First-principles data

- NiTcO₃ [R-3, No. 148]: r2SCAN+U E_f -1.53 eV per atom
- CeOCl2 [P63/mmc]: the Bethe-Salpeter equation (on r2SCAN's bands) S1 exciton binding energy (BSE) 0.642 eV, exciton singlet–triplet splitting 13.3 meV, f_osc (first bright exciton, optimal polarization) 2.3 per nm³, total oscillator strength per unit volume of the lowest-energy bright exciton 1.55 per nm³, energy of the first non-dark singlet exciton relative to the lowest singlet 79 meV, first bright exciton energy above S1 79 meV
- KMgHF₂ [P2/m, No. 10]: r2SCAN+rVV10 ρ_calc 2.73 g/cm3, energy relative to competing phases 14 meV/atom, cohesive energy Ec 3.90 eV per atom
- Li4CaSn2Ge2Te7 [C2/m]: r2SCANh computed minimum vertical gap between the valence and conduction bands 1.47 eV, computed E_gap with SO coupling 1.34 eV, ρ_calc 4.98 g/cm3, energy relative to competing phases 69 meV/atom
- GaAlSbAs [Pmm2], temperature: 300: Boltzmann equation in PET-MAD, on a structure that the potential relaxed and DFT didn't mean phonon thermal conductivity κph at room temperature from the Peierls-Boltzmann equation with a learned interatomic potential 20.73 W/(m·K), lattice contribution to the thermal conductivity at room temperature, maximum over all directions (Boltzmann transport, machine-learnt potential) 24.91 W/(m·K), min. principal κL (300 K, BTE, MLIP) 13.38 W/(m·K), highest-to-lowest directional ratio of lattice thermal conductivity κl at room temperature obtained by solving the BTE with a machine learning potential (MLP) 1.86, directionally averaged lattice thermal conductivity κL of the isotopically pure crystal at room temperature from the phonon BTE with an ML potential 21.00 W/(m·K), average phonon broadening relative to mode frequency at room temperature from the BTE with a machine-learning force field 0.46 %
- Rb₂HgZn₂GeTe₆ [C2/c, No. 15], (10-1) face: r2SCAN+rVV10 (remark: perhaps lowered by a distortion) surface energy σ 0.32 J m-2
- CrNbO₄ (chromium orthoniobate) [Pbcn, No. 60]: PBEsol+U optical dielectric constant 7.36, frequency of the lowest-lying optic mode at the zone centre 89 cm^-1, highest phonon frequency at Γ with the non-analytical term correction 818 cm^-1, ω_min of the polar optical modes 104 cm^-1, static birefringence 3.76
- TaNb₅InSb [P4mm, No. 99]: r2SCAN meta-GGA modulus of elasticity in shear 63 GPa, E 168 GPa
- KScMo₃O₈ [P6₃mc, No. 186], (10-13) face: r2SCAN+U (remark: may be polar) surface energy σ 0.68 J m-2
- CdAs₂ (cadmium diarsenide) [C222₁, No. 20], (100) face: r2SCAN meta-GGA surface energy σ 0.39 J m-2
- HgI₂ (mercury diiodide) [P6₃/mmc, No. 194]: optB86b-vdW E_f -0.11 eV per atom [experiment: HgI2 (red α, tetragonal, P42/nmc): formation enthalpy = -105.4 kJ/mol, or -0.3641 eV/atom]
- Y₂S₃ (diyttrium trisulfide) [Pbcn, No. 60]: r2SCAN+rVV10 bulk elastic modulus 78 GPa
- Ti10O13N3 [Cm]: r2SCAN meta-GGA ρ_calc 4.36 g/cm3, energy relative to competing phases 39 meV/atom, cohesive energy Ec 6.72 eV per atom, D(EF) 0.26 per eV per atom
- ordered GeTe₀.₆Se₀.₂S₀.₂ [R3m, No. 160]: HSE06 hybrid DFT computed bandgap 0.68 eV
- Na₂SbBr₅ [P-1, No. 2], window: 150 450: HSE06+D3 HSE06 Raman efficiency of the most intense line between 150 and 450 cm⁻¹ 4967.3 10⁻⁹ per cm and steradian, HSE06-calculated total Raman efficiency S_tot in the 150–450 cm⁻¹ window without LO lines 9661.2 10⁻⁹ per cm and steradian, area of the most intense Raman band in the 150–450 cm⁻¹ range as a percentage of the full-spectrum area (HSE06) 41 %, HSE06 maximum zone-center phonon frequency without the non-analytical term correction 257 cm^-1
- MgTi2N3 [C2/m], double counting: following, bands: r2scan, kelvin: 600, wavelength: 633: r2SCAN+DMFT at 600 K with no U on the anions, paramagnetic, from the conductivity under 0.5 eV ħω_p (DMFT, σ(ω) integrated from 0 to 0.5 eV) 4.31 eV
- Cs₂CuVO₅ [P2₁/m, No. 11]: r2SCANh E_f -1.89 eV per atom
- ordered Hf₀.₅Zr₂.₅N₄ [P2₁/m, No. 11], (100) face: r2SCAN meta-GGA surface energy σ 1.74 J m-2
- CaHfZrN₃ [P3m1, No. 156]: r2SCAN, from the optical spectrum conduction-electron plasma energy 3.80 eV
- Sc₆CrS₈ [I4/mmm, No. 139]: r2SCAN meta-GGA ρ_calc 3.45 g/cm3, energy relative to competing phases 67 meV/atom, cohesive energy Ec 5.41 eV per atom, D(EF) 0.33 per eV per atom
- Hf₃Te₄ [P6₃/m, No. 176]: r2SCAN+rVV10 modulus of elasticity in shear 33 GPa, E 83 GPa
- BeSi3H6 [P-1]: r2SCAN with independent particles and HSE06's gap, where absorption reaches 1 per μm (remark: 0.48 eV above the gap) photon energy at which the absorption coefficient reaches 1 μm⁻¹ 3.65 eV
- CdZn3Mn4S8 [Cmm2]: r2SCAN with the gap of HSE06, with independent particles 193 nm k value of the film 1.15, n_film(193 nm) 2.39
- SrHfSnS₄ [Pnma, No. 62], (101) face: r2SCAN+rVV10 (remark: perhaps lowered by a distortion) surface energy σ 0.56 J m-2